r2SCAN+rVV10 gives the ligand transfer F* + Si(CH3)3(OCH3) → OCH3* + SiF(CH3)3, which hands OCH3 to a top Zn atom (originally bonded to 4 F and 1 O) on fluorinated w-ZnO(101̄0) (11.9 F/nm²) (surface unit cell of 1.34 nm²) (remark: the surface is metastable, as it has a lower form) a d(O–Zn) of the new bond in the product of 1.93 Å.